First-principles data

At the PBEsol ΔSCF on r²SCAN+rVV10 geometries level, an O atom (in CO; bonded to C) of reacted Mo(CO)6 (split into C5MoO5 (on Si) and CO (on Si)) on p(2×2) asymmetric-dimer reconstruction of clean Si(100) (adsorption density 0.85 nm⁻²) (remark: not checked against measurements; other products may be lower; less sure, as electrons probably drifted into a level that the hole pulls down) shows a core-level O 1s binding-energy shift (relative to O bonded to C in gaseous hexacarbonylmolybdenum) of -1.47 eV. At the r²SCAN+rVV10 level, the etch step (*O)3Si(CH3) + HF(g) → (*O)2SiF(CH3) + *OH (HF breaking the Si-O back bond) on amorphous SiO2 with 4.1 Si-CH3 per nm² (at the Si that starts bonded to O at 1.61, O at 1.64, O at 1.66 and C at 1.84 Å, whose 1.66 Å bond breaks, 1.45 nm² cell) (remark: this method missed its lab check on barriers; may include the release of crowding strain; one patch of a glass that a learned potential made; one site of one small amorphous model) shows a forward barrier from the adsorbed state of 1.21 eV, an energy of the transition state with respect to the infinitely separated reactants of 0.77 eV and a reverse barrier of 2.45 eV. According to PBE0-D3(BJ), the gas-phase reaction Rh(C5Me5)(cod) + H2 → RhH(cod) + C5Me5H (cod: 1,5-cyclooctadiene) (remark: not checked against measurements; the saddle lies below the separated products; oxidative addition wasn't searched) has a single-step enthalpy barrier at 298 K from separated reactants of 162.2 kJ/mol and an Eyring activation entropy of one step at 298 K and 1 bar, with separated reactants as reference of -119 J/(mol K). At the ωB97X-D3(BJ) level, an intermediate of the gas-phase ligand exchange NbF5 + AlI3 → NbF4I + AlFI2 (singlet, with both the old and the new bonds) shows an entropy relative to the separated reactants at 298 K and 1 bar of -167.0 J/(mol K) and a Hirshfeld partial charge summed over the first reactant's atoms of 0.00 e. At the r²SCAN level, t-phase ZrO2 (space group P42/nmc) with 6.25 cation% Ce (-3% biaxial strain relative to the polar phase's (111) plane, lowest-energy orientation for this phase, one Zr30Ce2O64 SQS cell) (remark: the same calculation in r2SCAN+rVV10 missed its lab check; the tetragonal cell is distorted, and is tetragonal only on average) shows a mean strain-clamped static permittivity, electronic plus ionic of 26.1, an out-of-plane static permittivity at fixed strain, fourfold axis about 55° from the film normal of 19.2, a lowest principal static κ at fixed strain of 16.2, an intermediate principal value of the clamped static dielectric tensor of 22.6 and a largest principal static εr at constant strain of 39.6. According to PW6B95-D3(BJ)//ωB97X-D3(BJ), the reactant-side complex (gas-phase ligand exchange, Ni(CH2CHCH2)2 + Al(CH3)3 → Ni(CH2CHCH2)(CH3) + Al(CH2CHCH2)(CH3)2) (spin-zero state) (remark: not checked against measurements) has a relative enthalpy ΔH at 298 K (isolated reactants taken as zero) of -28.6 kJ/mol. At the HISS level, V_O defect in amorphous In-Ga-Zn oxide, In/Ga/Zn = 2/1/1 (simulation cell of 171 atoms, sample ID 2) (remark: a learned potential made the glass; not checked against measurements; corrected for the glass's own relaxation) shows an Em (long-range, from the deepest site), q = +2 of 1.04 eV. According to scalar-relativistic r²SCAN, an isolated neutral Br–W atom pair (lowest-energy state found, with respect to the isolated atoms) (remark: not checked against measurements; lacks spin-orbit coupling, which matters here) has an interaction energy at a separation of 1.1 Å of 132.7 eV, an interaction energy at a separation of 1.2 Å of 86.17 eV, an interaction energy at a separation of 1.3 Å of 55.08 eV, an interaction energy at a separation of 1.4 Å of 34.98 eV, an interaction energy at a separation of 1.5 Å of 21.82 eV and an interaction energy at a separation of 1.6 Å of 12.85 eV. At the r²SCAN level, wurtzite ZnO with Si on 4.17% of the cation sites and compensating vacancies on 4.17% of the cation sites (stress-free, one quasi-random Zn44Si2O48 cell, single domain) (remark: not checked against measurements) shows a C11 of 184 GPa, a C12 of 107 GPa, a C13 of 94 GPa, a C33 of 197 GPa and a C44 of 36 GPa. According to RPBE//rev-vdW-DF2, the reaction Cu(P(CH3)3)(Cp)* → Cu(cyclo[CCHCHCHCH])(P(CH3)3)* + H* on Al-terminated θ-CuAl2(001) (remark: this method puts whole depositions too far uphill) has a surface reaction energy ΔE, each adsorbate in its own cell of -0.06 eV. At the HSE level, the point defect Va_{Si} in zinc blende Si0.5Ge0.5 (an ordered alloy, charge -1, spin 3/2, about Td symmetry, nucleus: Ge with 3 Si at 2.42 Å, with the most spin, mean of 4 alike) shows a net unpaired spin inside the atomic Voronoi polyhedron of 0.368 electrons, a l = 0 projected spin population in the atom's PAW sphere of 0.063 electrons, an integrated p spin density inside the atomic PAW sphere of 0.152 electrons and a d-projected spin magnetization within the atom's PAW sphere of 0.002 electrons. According to LAK, orthorhombic La-Ni-Al compound LaNi2Al3 in Cmcm (r2SCAN-optimized geometry, lattice parameters a > b > c) has a resistivity–mean free path product for transport along a, constant-λ approximation of 15.7 ×10⁻¹⁶ Ω m², a resistivity–mean free path product for transport along b, constant-λ approximation of 21.3 ×10⁻¹⁶ Ω m², a resistivity–mean free path product for transport along c, constant-λ approximation of 25.8 ×10⁻¹⁶ Ω m² and a ρ×λ figure of merit (constant mean free path, from the isotropic average of the conductivity tensor) of 20.1 ×10⁻¹⁶ Ω m². At the BEEF-vdW on rescaled rev-vdW-DF2 geometries level, As-substituted tetragonal WSi2(112) (Si-terminated, one Si → As, site depth 4.4 Å) (remark: the same calculation in rev-vdW-DF2 missed its lab check on pure metals) shows a formation energy of substitutional As at the Si site relative to AsH3(g) − 3/2 H2(g) and Si(s) of 0.13 eV. At the optB88-vdW//rev-vdW-DF2 level, the bond scission of adsorbed Ta(CO)3 that gives Ta(CO)2* and CO* on the Si-terminated (10-12) surface of TaSi2 (remark: the same calculation in rev-vdW-DF2 missed its lab check) shows an energy barrier for the surface reaction from the adsorbed initial state of 0.41 eV. According to HSE, interstitial H near the interface of amorphous ZrO2 on amorphous SiO2 (1.3 Å into the amorphous SiO2 from interface 1, bonded to 1 O at charge +1, bonded to 1 Si at charge -1) (remark: one site in one model) has a net spin magnetic moment in charge state +1 of 0.00 μB, a shortest bond length of the H atom, to O, charge state +1 of 0.962 Å and an atomic charge of H in the intrinsic atomic orbital basis, charge state +1 of 0.44 e. At the r²SCAN+rVV10 level, one Mo adatom on Mo(110) with substitutional Mg at x = 0.25 in the first atomic layer (remark: the added element's arrangement is assumed) shows a nearest Mo neighbor distance at the minimum-energy binding site of 2.43 Å, a Δz from the clean surface's topmost atom, at the most stable binding site of 1.16 Å, a Bader charge at the most stable site of -0.41 e and an absolute Hirshfeld spin moment of the adatom at its most stable site of 0.00 μB. According to r²SCAN+rVV10//rev-vdW-DF2, the Nb(CH3)* + H* → Nb* + CH4* step on the Si-terminated (10-12) facet of NbSi2 (remark: the same calculation in rev-vdW-DF2 missed its lab check; the surface itself rearranges; the saddle is only one stage's, and another may be higher; DFT didn't follow the whole path) has a ΔE‡ from the separately adsorbed reactants of 0.97 eV. According to r²SCAN + Boltzmann transport with a constant mean free path, L21 Ru2NbAl (DFT-r2SCAN optimised crystal structure) (remark: not checked against measurements; its Fermi surface is small, so slight doping could change this greatly; it has a gap, or nearly one, in some functional, so may be no metal) has a transverse ordinary magnetoresistance Δρ/ρ0 (three-axis mean, B × mean free path = 100 T·nm) of 6.3 %, a transverse ordinary magnetoresistance Δρ/ρ0 (three-axis mean, B × mean free path = 1000 T·nm) of 250 %, an orbital magnetoresistance with field parallel to current (average of three axes, B times mean free path = 100 T nm) of 0.98 % and an orbital magnetoresistance with field parallel to current (average of three axes, B times mean free path = 1000 T nm) of 5.8 %. According to HSE06 on r²SCAN+rVV10 geometries, wurtzite GaN co-doped with Zn (12.5% of cation sites) and Mo (4.17% of cation sites) (zero stress, single Ga40Zn6Mo2N48 SQS, lowest-energy unconstrained switching path found, 48 f.u. reversed) has a calculated E_gap (at the transition state) of 1.42 eV. According to transition-state theory on rev-vdW-DF2//r²SCAN+rVV10, the reaction Ru(tmm)(CO)3 → Ru(tmm)(CO)2* + CO* (Ru(tmm)(CO)3 = tricarbonyl(trimethylenemethane)ruthenium) at a full inhibitor layer of 3-hexyne (bound by hexyne → C6H9* + ½ H2; 3.2 per nm²), less one molecule per cell, on pristine Ru(0001) (lateral cell area 1.57 nm², under 10 Pa of gas) (remark: not checked against measurements; from a constrained structure, not a true saddle; the inhibitors move aside, over an unknown barrier; the top may be a constrained point on the way into the layer; with estimated vibrations) has a log10 of the net rate per site in s⁻¹ at 150 °C, for this reaction in the absence of competing ones of -14.1, a log10 of the net rate per site in s⁻¹ at 250 °C, for this reaction in the absence of competing ones of -11.6 and a log10 of the net rate per site in s⁻¹ at 350 °C, for this reaction in the absence of competing ones of -9.8. According to DFT-LDA, a parallel-aligned van der Waals bilayer of WSi2N4 with an AbBcBbA bottom layer and a BcCaCcB top layer (atomic planes listed from the bottom, A/B/C for anions and a/b/c for cations) (remark: not checked against measurements) has a calculated E_gap of 1.92 eV. At the GGA-PBEsol level, Hf0.5Zr0.5O2 (polar orthorhombic, No. 29) doped with Al on 3.12% of cation sites and F on 1.56% of anion sites (cell relaxed to zero stress, single Zr16Hf15AlO63F SQS, all units switched together via the tetragonal structure) (remark: the same calculation in r2SCAN+rVV10 missed its lab check; real films switch at far lower fields) shows a homogeneous-switching coercive field from the path's steepest slope, forward of 12.8 MV/cm and an intrinsic coercive field from the maximum slope of the switching path, backward of 15.5 MV/cm. According to PBEsol on r²SCAN+rVV10 geometries, a free-standing (001) film of 6 cation layers cut from polar orthorhombic (Pca21) Hf0.5Zr0.5O2 (polar axis c, Hf and Zr in alternate planes, 1×2 cell, with 2 × (OH⁻ added on the positive face and H⁺ added on the negative face), doped with 2 N for O and 1 O vacancy per 53 Å² cell, dopants in the outermost cation layer at the polarization's positive face) (remark: not checked against measurements; includes a lasting rearrangement of the host) has an energy to dissolve nitrogen, consuming NH3 and producing H2O of 2.027 eV per N. At the B2GP-PLYP-D3(BJ)//ωB97X-D3(BJ) level, the gas-phase dissociative ionization e⁻ + IrMe(CO)4 → Ir(CO)4⁺ + CH3 + 2 e⁻ (remark: not checked against measurements) shows a thermodynamic threshold (T = 0 K) of 9.20 eV. At the rev-vdW-DF2//r²SCAN+rVV10 level, an inhibitor layer of chlorotrimethylsilane (bound by SiMe3Cl + H* → SiC3H9* + HCl) on amorphous Si3N4 with 4.3 NH2 and 4.3 NH per nm² (1.16 nm² cell) (remark: r2SCAN+rVV10 missed its lab check on layers' densities and losses; one patch of a glass that a learned potential made; the slab has a lower form; this layer may not form) shows a coverage-dependent reaction energy per added molecule (0 to 0.9 molecules per nm²) of 0.14 eV and a coverage-dependent reaction energy per added molecule (0.9 to 1.7 molecules per nm²) of 0.18 eV. According to PBE0-D3(BJ), gaseous Bi(hmds)3 (hmds: bis(trimethylsilyl)amido) has a permanent dipole moment of 1.74 D, a HOMO energy, E_HOMO of -6.33 eV, a calculated ΔE_HOMO-LUMO of 5.49 eV, a ZPE correction to the electronic energy of 1809.3 kJ/mol, a molar entropy under standard conditions of pressure, 298 K of 1101 J/(mol K) and a harmonic wavenumber of the most intense infrared absorption of 871 cm^-1. At the ωB97M-V//ωB97X-D3(BJ) level, the gas-phase dissociative ionization e⁻ + ZrCl3(NEtMe) → ZrCl2(NEtMe)⁺ (rearranged) + Cl + 2 e⁻ (remark: not checked against measurements) shows a thermodynamic threshold (T = 0 K) of 11.62 eV. At the ωB97M-V//ωB97X-D3(BJ) level, the gas-phase dissociative electron attachment e⁻ + InH3(NHMe2) → InH3⁻ + HNMe2 (remark: not checked against measurements) shows a thermodynamic threshold (T = 0 K) of 0.38 eV. According to r²SCAN-D4//ωB97X-D3(BJ), the gas-phase dissociative ionization e⁻ + GaCl(OH)2 → GaCl(OH) + OH⁺ + 2 e⁻ (remark: not checked against measurements) has a thermodynamic threshold (T = 0 K) of 17.11 eV. At the r²SCAN-D4//ωB97X-D3(BJ) level, the gas-phase ion-pair formation e⁻ + MoSCl4 → MoCl4⁺ + S⁻ + e⁻ (remark: not checked against measurements) shows a thermodynamic threshold (T = 0 K) of 9.57 eV. At the r²SCAN+rVV10//rev-vdW-DF2 level, Al–Br bond cleavage in Al(N(CH3)2)3Br* to give Al(N(CH3)2)3* and Br* on the Al-terminated (110) surface of Al3Ti (remark: the same calculation in rev-vdW-DF2 missed its lab check) shows an energy barrier for the surface reaction from the adsorbed initial state of 0.81 eV. At the DFT-LDA level, oxygen-deficient wurtzite Zn0.67Mg0.33O (2.08% of O sites vacant, no charge compensation) (fully relaxed, single Zn32Mg16O47 SQS, single domain) (remark: the same calculation in r2SCAN+rVV10 missed its lab check) shows a piezoelectric coefficient d33 of 14.4 pm/V, a piezoelectric coefficient d31 of -6.7 pm/V, a piezoelectric coefficient d15 of -10.9 pm/V and a clamped-film piezoelectric coefficient d33,f along c of 7.08 pm/V.